We ran revPBE on orthorhombic Ge1 Hf1 Si1 Ti1 (#47) and found that its density of electronic states g(E) within roughly 0.4 eV on either side of the Fermi level is 0.596 states/eV per atom.

We ran DFT (r2SCAN) on Au substituting for Pd in LiPd2Sn (Fm-3m) (1 in 16) and found that its density of electronic states g(E) within roughly 0.4 eV on either side of the Fermi level is 0.369 states/eV per atom.

When hexagonal Be3 Mg1 (#187) is calculated with DFT (LDA), the density of electronic states g(E) within roughly 0.4 eV on either side of the Fermi level is 0.120 states/eV per atom.

When monoclinic Si7 Sn1 (#6) is calculated with TPSS, the density of electronic states g(E) within roughly 0.4 eV on either side of the Fermi level is 0.051 states/eV per atom.

When CuZr2Sb3 (P-4m2) is calculated with DFT (PBE), the density of electronic states g(E) within roughly 0.4 eV on either side of the Fermi level is 0.590 states/eV per atom.

We ran DFT (r2SCAN) on a neutral Hf-on-Zr antisite in YHf2Zr (Pmm2) (32-atom cell) and found that its density of electronic states g(E) within roughly 0.4 eV on either side of the Fermi level is 0.880 states/eV per atom.

When a neutral vacancy on the Ti sublattice in tetragonal N3 Ti2 Zr1 (#139) (30-atom simulation cell) is calculated with BLYP, the density of electronic states g(E) within roughly 0.4 eV on either side of the Fermi level is 0.298 states/eV per atom.

When hexagonal Ga1 In1 Sc2 Zr2 (#187) is calculated with DFT (r2SCAN) (remark: doubtful), the density of electronic states g(E) within roughly 0.4 eV on either side of the Fermi level is 1.290 states/eV per atom.

We ran AM05 on Si substituting for C in Ti2CGe MAX phase (P63/mmc) (25% Si) and found that its density of electronic states g(E) within roughly 0.4 eV on either side of the Fermi level is 0.538 states/eV per atom.

When P-site Sb in monoclinic Al2 As1 Ga2 N2 P1 (#3) (site fraction 1/4) is calculated with DFT (PBE) (remark: doubtful), the density of electronic states g(E) within roughly 0.4 eV on either side of the Fermi level is 0.128 states/eV per atom.

We ran DFT (r2SCAN) on CsO2 (I4/mmm) (under -2% of biaxial strain in the (001) plane) and found that its density of electronic states g(E) within roughly 0.4 eV on either side of the Fermi level is 1.465 states/eV per atom.

We ran r²SCAN+D3(BJ) on As substituting for Te (site 1 of 2) in MoSeTe (Pmn21) (25% As) and found that its density of electronic states g(E) within roughly 0.4 eV on either side of the Fermi level is 0.318 states/eV per atom.